Computed values

## AsSeCl (space group P3m1, No. 156)
LDA results
formation energy: -0.5 eV/atom

## EuMg2As2 (space group P-3m1, No. 164)
r²SCAN results
formation energy: -1.2 eV/atom